O dangling bond (backed by two Hf) with F in place of the O near the interface of amorphous HfO2 on monolayer WS2, 1.5 Å into the amorphous HfO2 from interface 2 by r2SCAN+rVV10 (remark: one site in one model; not checked against measurements) → passivation reaction energy (negative if exothermic) exchanging atoms with F2 molecules and O2 molecules (Fermi level at mid-gap of monolayer WS2) -2.18 eV
O dangling bond (backed by three Hf) with F in place of the O near the interface of amorphous HfO2 on monolayer MoS2, 1.5 Å into the amorphous HfO2 from interface 2 by r2SCAN+rVV10 (remark: one site in one model; not checked against measurements) → passivation reaction energy (negative if exothermic) exchanging atoms with F2 molecules and O2 molecules (Fermi level at mid-gap of monolayer MoS2) -2.69 eV